Formula  Symmetry  Method  Computed Eg (direct) [eV]
hexagonal ZnBa₂Cl₆  P6̄2m, #189  HSE06 hybrid DFT  5.44
orthorhombic SnLaNaSe₄  Pmc2₁, #26  HSE06 hybrid DFT  0.68
monoclinic ZnMgSbN₃  P2₁, #4  HSE06 hybrid DFT  2.17
cubic Be₆Li₆K₈SiF₃₀  Pm3̄, #200  r2SCAN+rVV10  7.43